With RPBE on r2SCAN geometries, we obtain for the recoil ejection of N from the surface of initially bare Cu(110), then modified (added N: 1.4 per nm²) (kick along the outward normal to the N atom, which has 5 N-Cu bonds to the surface and is outermost, 0.72 nm² cell at 0 K) (remark: the same calculation in r2SCAN missed its lab check on differences between elements' cohesive energies) an energy cost of removing a neutral nitrogen atom with all atomic positions fixed of 4.10 eV.
Calculations on the recoil ejection of F from the surface of F-modified Al(111) (14.5 F nm⁻² added to the bare surface) (kick along the outward normal to the F atom, which has 1 F-Al bond to the surface and is outermost, 0.83 nm² cell at 0 K) with r²SCAN (remark: this method missed its lab check on differences between elements' cohesive energies) yield an energy cost of removing a neutral fluorine atom with all atomic positions fixed of 7.05 eV.